Simulation summary

| Compound | Symmetry | Case | Functional | Remark | Result |
|---|---|---|---|---|---|
| dried non-crystalline SiO2 with strained, surface-exposed Si and free OH at an areal density of 1.4 nm⁻² | - | C atom (in C2H4; bonded to 2 H and C, and to Si of the surface) of reacted C2H4 (inserted into a surface Si-O bond), θ = 0.69 nm⁻² | r²SCAN+rVV10 | one small patch, and a learned potential made the glass; the surface is metastable, as it has a lower form; other products may be lower | bond length d(C-H) 1.09 Å; bonded C–C distance 1.52 Å; C–Si bond length to the surface 1.85 Å; z − z(top heavy atom of the adsorbate-free surface) 0.0 Å |
| P63mc phase of ZnO incorporating 2.6×10²¹ Mo atoms per cm³ in place of 6.25% of its Zn atoms | - | non-SOC calculation, ordered array of neutral impurities, host at its undoped r2SCAN lattice constants | LAK on r²SCAN geometries | not checked against measurements | mean energy of the lowest minority-spin Mo d level in the conduction band (above the valence band edge) 4.20 eV; bottom of the lowest minority-spin Mo d level in the conduction band (above the valence band edge) 4.06 eV; top of the lowest minority-spin Mo d level in the conduction band (above the valence band edge) 4.38 eV; filling of the lowest minority-spin Mo d level in the conduction band 0.0 %; share on Mo of the lowest minority-spin Mo d level in the conduction band 71 % |
| SrZrO3 (perovskite, 8 f.u. cell, 6 Ba in place of Sr) | - | one special quasirandom structure, stress-free, space group P21/m | DD-PBE0 on r²SCAN+rVV10 geometries | not checked against measurements; its symmetry isn't settled | theoretical band-gap energy 5.24 eV |
| aqueous protolytic equilibrium [Pt(H2O)4]²⁺ ⇄ [Pt(OH)(H2O)3]⁺ + H⁺ | - | - | ωB97M-V/C-PCM//B3LYP-D4 with no outer waters and a literature proton hydration energy | the same calculation in ωB97M-V/SMD missed its lab check | ionisation constant pKa at 25 °C -8.5 |
| SiH2Cl2* dissociation to SiHCl2* and H* on the Co/Si-terminated CoSi(100) surface at a preadsorbed Co coverage of 20.5 nm⁻² | - | 1.17 nm² surface supercell | rev-vdW-DF2 | the saddle is mainly another motion than the bond's breaking; further bonds break past the saddle | d(Si–H) at the transition state for the bond being cleaved 1.50 Å; TS imaginary mode frequency with a frozen slab (absolute value) 23 1/cm; Bader charge on the adsorbate in the transition state (net) -0.03 e; ΔZPE‡ (forward) -0.02 eV |
| reaction Ru(chd)(CO)2* → Ru(chd)(CO)* + CO* on Ru(0001) | - | chd: 1,3-cyclohexadiene | harmonic transition-state theory on rev-vdW-DF2 | this method missed its lab check on barriers | log10(k1/s⁻¹), forward step, T = 200 °C 9.6; log10(k1/s⁻¹), forward step, T = 300 °C 10.2; log10(k1/s⁻¹), forward step, T = 400 °C 10.7; lg(k_rev/s⁻¹) at 300 °C, site-normalised, unit coverages 8.2 |
| pristine MgO(100) surface | - | reaction Mg* + 2 HCl(g) + NH3(g) → Mg vacancy holding 2 H + MgCl2(NH3)(g) at a top Mg atom (originally bonded to 5 O), surface unit cell of 1.41 nm² | ωB97M-V//r²SCAN+rVV10 | not checked against measurements | net reaction energy per atom removed -0.19 eV |
| InGaZnO4 (amorphous, 6.9 surface OH per nm²) | - | C atom (bonded to O and 2 C, and to O of the surface) of intact adsorbed hexafluoroacetylacetone (enol), θ = 0.86 nm⁻² | r²SCAN+rVV10 | one small patch, and a learned potential made the glass; the surface is metastable, as it has a lower form; at best metastable, as a reacted form is lower; a bond of the surface opens | bond length d(C-O) 1.41 Å; lower end of the C–C bond-length range 1.50 Å; maximum C–C bond length 1.54 Å; C–O bond length to the surface 1.42 Å; z − z(top heavy atom of the adsorbate-free surface) 1.0 Å |
| bare W(110) surface | - | reaction [CH3O3S]* + HfCl4 → Cl* + [CH3O3S]HfCl3* at a full inhibitor layer of methanesulfonic acid (bound by MeSO3H → CH3SO3* + ½ H2; 6.1 per nm²), less one molecule per cell,, A = 1.48 nm², P = 10 Pa | transition-state theory on r²SCAN+rVV10 | not checked against measurements; an unconfirmed saddle; the product can fall back, so it assumes a further step that takes 1 s; with estimated vibrations | log10(net TOF / s⁻¹) at 150 °C, without competing reactions -8.1; log10(net TOF / s⁻¹) at 250 °C, without competing reactions -8.8; log10(net TOF / s⁻¹) at 350 °C, without competing reactions -9.6 |
| dissociation of adsorbed cyclo[CCHCHCHCH] into cyclo[CCCHCHCH]* and H* on Mo(110) | - | - | RPBE//rev-vdW-DF2 | - | reaction barrier measured from the adsorbed reactant 0.60 eV |
| alpha-aluminum(III) oxide | - | N at an interstitial site (N_i), defect charge +2, electron spin 1/2, point symmetry ~C1 | r²SCAN on HSE06 geometries | a lower, rearranged state exists | total aluminum spin population 0.03 electrons; total nitrogen spin population 0.66 electrons; total oxygen spin population 0.31 electrons |
| pristine RuAl(110) | - | C atom (in C2H5S; bonded to 2 H, C and S) of reacted EtSH (split into C2H5S (on Ru) and H (on Ru)), θ = 1.00 nm⁻² | PBEsol ΔSCF on r²SCAN+rVV10 geometries | not checked against measurements; other products may be lower | core-level C 1s binding-energy shift (relative to C bonded to 2 H, C and S in gaseous EtSH, after adding the adsorbate-free surface's work function) -2.24 eV |
| Co + W system (two neutral atoms in free space) | - | collision treated classically, repulsive wall only, lowest state found, as a function of relative translational energy | scalar-relativistic PBE0 | not checked against measurements | σm at 100 eV 3.89 Å²; σm at 300 eV 2.60 Å²; σm at 1000 eV 1.54 Å²; σm at 3000 eV 0.867 Å² |
| dissociation of an isolated ZrF2(NH2) molecule into ZrF(NH2) and F⁻ upon capture of a free electron | - | - | PBE0-D3(BJ)//ωB97X-D3(BJ) | not checked against measurements; a ground state's spin is unsure | 0 K thermochemical limit for the reaction 3.65 eV |
| diamond cubic elemental silicon | - | Se-vacancy complex (SeSi–VSi), charge -1, spin 1/2, about Cs symmetry, nucleus: Se with 3 Si at 2.43 Å, part of the defect, 3.61 Å from the atom with the most spin | r²SCAN on HSE06 geometries | sensitive to the k-mesh; rough, as it's sensitive to the k-mesh; the isotropic part lacks core polarization; in a test radical the isotropic part was over 25% off the all-electron value | ⁷⁷Se isotropic hyperfine constant a_iso -31.6 MHz; ⁷⁷Se anisotropic HFCC A_dip (A∥ = A_iso + 2A_dip) -1.61 MHz |
| bare Cu(111) surface | - | reaction Ru(EtCp)2 → C14H17Ru* + H* (by C-H scission; Ru(EtCp)2 = bis(ethylcyclopentadienyl)ruthenium) at a full inhibitor layer of 1,3-dimethylimidazol-2-ylidene (bound by IMe → C5H7N2* + ½ H2; 3.4 per nm²), 1.48 nm² surface unit cell | r²SCAN+rVV10 | not checked against measurements; an unconfirmed saddle; the inhibitors move aside, over an unknown barrier | TS energy relative to separated reactants 1.74 eV; ETS − EIS, with the adsorbed state as initial state (IS) 2.47 eV; ΔETS, inhibited minus uninhibited surface, each at its best site 1.78 eV |
| β-trisilicon tetranitride | - | C at an interstitial site (C_i), charge 0, spin 1, about Cs symmetry, nucleus: Si with 4 N at 1.73 to 1.74 Å, 5.25 Å from the atom with the most spin | r²SCAN on HSE06 geometries | the isotropic part lacks core polarization | Fermi-contact hyperfine coupling a for silicon-29 -4.71 MHz; anisotropic ²⁹Si hyperfine constant b (A∥ = a + 2b) -0.34 MHz |
| gas-phase dissociation RhMeF2 → RhMeF + F | - | - | B2GP-PLYP-D3(BJ)//ωB97X-D3(BJ) | not checked against measurements | bond cleavage energy at 0 K 3.97 eV |
| H adatom on free-standing monolayer GeSe (puckered) | - | - | r²SCAN+rVV10 + spin-orbit coupling | one charge is never the lowest in HSE06 (negative U); such values missed their lab check | (+1/0) donor level above the valence band 0.87 eV; (+1/0) donor level below the conduction band 0.69 eV; (+1/0) charge transition level relative to the vacuum level -4.10 eV; (0/-1) acceptor level above the valence band 0.74 eV; (0/-1) acceptor level below the conduction band 0.82 eV; (0/-1) charge transition level relative to the vacuum level -4.23 eV |
| *CH3OH → *CH2OH + *H over Ir(211) | - | - | harmonic transition-state theory on rev-vdW-DF2 | this method missed its lab check on barriers | log10(k1/s⁻¹), forward step, T = 200 °C 8.7; log10(k1/s⁻¹), forward step, T = 300 °C 9.3; log10(k1/s⁻¹), forward step, T = 400 °C 9.8; lg(k_rev/s⁻¹) at 300 °C, site-normalised, unit coverages 2.3; log10 of the reaction probability per incident gas molecule at 300 °C -0.1 |
| gaseous MoF2(OH)3 | - | - | PBE0-D3(BJ) | - | shortest Mo–F bond distance between the central atom and a ligand 1.817 Å; longest center-to-ligand Mo-F distance 1.917 Å; shortest Mo–O bond distance between the central atom and a ligand 1.859 Å; longest center-to-ligand Mo-O distance 1.872 Å; IAO charge on the central Mo 1.95 e; Bader charge of the central Mo atom 2.71 e |
| the 180° domain wall on (100) in polar orthorhombic (Pca21) ZrO2 | - | with the tetragonal pattern reversed and the polar layers in register, at -2% biaxial strain across the polar axis | r²SCAN+rVV10 | - | ⟨d(Zr)⟩ in the domain interior 2.143 Å; mean Zr bond length at the domain wall 2.154 Å; mean bond length lav of Zr at the top of the barrier to domain-wall motion 2.145 Å |
| Nb | Im-3m | coherent twin boundary on (112), after sliding sideways from the ideal structure | LDA on r²SCAN geometries | not checked against measurements | planar fault energy 273 mJ/m² |
| Mg⁺ + OH + 2e⁻ product channel in the electron ionization of gas-phase Mg(OH) | - | - | ωB97M-V//ωB97X-D3(BJ) | not checked against measurements | 0 K thermochemical limit for the reaction 10.54 eV |
| GaN(10-10), with one NH2 on each top Ga and one H on each top N | - | reaction N-H* + N-GaMe2* → (N)2GaMe* + CH4 (later ligand exchange; following N-H* + GaMe3 → N-GaMe2* + CH4; the grafted Ga is bonded to one N and one NH2 of the surface), 0.99 nm² cell | r²SCAN+rVV10 | this method missed its lab check on barriers; a lower path may exist; other bonds change too | reverse activation barrier measured from the adsorbed final state 1.17 eV |
| the gas-phase dissociation FeH2(CO)2 → FeH2(CO) + CO | - | - | PBE0-D3(BJ)//ωB97X-D3(BJ) | not checked against measurements; a ground state's spin is unsure | bond cleavage energy at 0 K 1.55 eV |
| bare noncrystalline HfO2 | - | (dimethylamino)trimethylsilane adsorbed, 1.19 nm² surface unit cell | r²SCAN+rVV10 | one patch of a glass that a learned potential made | molecular ΔE_ads (negative for binding) -1.80 eV |
| gaseous CoH(PF3)4 | - | 10 Pa in 100 Pa of N2 | unimolecular rate theory on PBE0-D3(BJ) | the same calculation in ωB97M-V missed its lab check on main-group rates | log10 of an upper bound on the total one-step unimolecular decomposition rate in s⁻¹ at 100 °C -7.1; log10 of an upper bound on the total one-step unimolecular decomposition rate in s⁻¹ at 200 °C -1.2; log10 of an upper bound on the total one-step unimolecular decomposition rate in s⁻¹ at 300 °C 2.6; log10 of an upper bound on the total one-step unimolecular decomposition rate in s⁻¹ at 400 °C 5.2; minimum possible temperature for the overall single-step unimolecular decomposition rate to reach 0.01 s⁻¹ 185 °C |
| gas-phase ion-pair formation e⁻ + Mo(NtBu)2Me → Mo(NtBu)2⁺ + CH3⁻ + e⁻ | - | - | r²SCAN-D4//ωB97X-D3(BJ) | not checked against measurements | 0 K thermochemical limit for the reaction 9.07 eV |
| polar o-phase of Hf0.5Zr0.5O2 (Pca2₁) | - | single-domain (001) epitaxial film at 0% in-plane biaxial strain, single Hf16Zr16O64 SQS, 1 ∥ long axis, 3 ∥ polarization defined relative to the fluorite phase | GGA-PBEsol | not checked against measurements | elastic stiffness constant C11 382 GPa; elastic stiffness constant C22 388 GPa; elastic stiffness constant C33 377 GPa; elastic stiffness constant C23 129 GPa; elastic stiffness constant C13 116 GPa; elastic stiffness constant C12 151 GPa |
| gaseous boron tribromide (BBr3) | - | Br atom (bonded to B; one of 3 alike), one molecule in free space | r²SCAN ΔSCF on r²SCAN+rVV10 geometries | - | Br 3d5/2 binding energy (referenced to the vacuum level, calibrated to one measured line) 76.71 eV; Br 3d5/2 BE shift (reference: Br attached to H in HBr vapor) -0.65 eV; initial-state contribution to the Br 3d5/2 core-level shift relative to Br bonded to H in gas-phase HBr 0.28 eV; final-state relaxation contribution to the Br 3d5/2 chemical shift from bromine bonded to hydrogen in the free HBr molecule -0.93 eV |
| zinc-blende GaAs | F-43m | N on As's site next to a vacancy of Ga, charge -1, spin 1, about Cs symmetry, nucleus: As with 4 Ga at 2.45 to 2.47 Å, 4.06 Å from the atom with the most spin, mean of 2 alike | PBEsol on HSE06 geometries | the isotropic part lacks core polarization; in a test radical the isotropic part was over 25% off the all-electron value | ⁷⁵As isotropic hyperfine coupling constant a_iso 6.69 MHz; ⁷⁵As anisotropic HFCC (A∥ − A_iso)/2 7.32 MHz |